Crystal  Functional  Remark  Dens. [g/cm3]  CN_avg  Average bond distance [Å]  Formation energy per atom (E_form) [eV atom⁻¹]
amorphous Fe51Co25B24  r2SCAN  a learned potential made the glass  7.574  12.1  2.429  -0.00928